We ran r²SCAN on SnZnCa₂ (No. 123) and found that its lattice parameter a is 5.289 Å and its c-axis length is 3.784 Å. When Ti4Mo (I4/m) is calculated with SCAN+rVV10, the electronic DOS in a window of about ±0.2 eV centered on the Fermi energy is 1.512 states/eV per atom. When Sr₄Ba₄SiGe₃ (No. 215) is calculated with r²SCAN-L (remark: doubtful: the gap is so narrow that the bands may be inverted), the electron effective mass is 1.07 m₀. We ran TASK on Si_Sn in SnPSe₃ (No. 14) (1 in 8) and found that its computed largest gap near EF is 2.391 eV and its computed HOMO-LUMO gap is 2.391 eV. Experiment gives undoped SnPSe3 (P21/c) a band gap of 1.73 eV (single crystal). We ran optB86b-vdW on Ga₂AlAg₃S₆ (No. 157) and found that its formation energy from the elements is -0.60 eV per atom. We ran PBEsol+SOC on Ti₅Te₄ (No. 87) and found that its electronic DOS in a window of about ±0.4 eV centered on the Fermi energy is 0.824 states/eV per atom. When the (110) face of Ni₂Pt₃Co₂Fe (No. 99) (9.4 Å film) is calculated with r²SCAN, the γ_surf is 2.19 J/m2. We ran r²SCAN+SOC on the (101̄0) face of Pd₆Ca₂As₃ (No. 189) (6.3 Å film) and found that its electronic DOS in a window of about ±0.2 eV centered on the Fermi energy is 0.676 states/eV per atom.